Crystal & Symmetry & Theory & Remark & ω$_{max}$(Γ) [cm⁻¹] \\
\hline
PaCl4 & I41/amd & MACE-MPA-0 (machine-learned potential) & without LO-TO splitting & 283 \\
orthorhombic Ni$_3$Pd & Pmm2 & PET-OMat-S (machine-learned potential) & without LO-TO splitting & 268 \\
rhombohedral Ba$_2$BiTaO$_6$ & R$\bar{3}$ & r2SCAN+rVV10 & without LO-TO splitting & 784 \\
cubic ReO$_3$ & - & MACE-MPA-0 (machine-learned potential) & without LO-TO splitting & 697 \\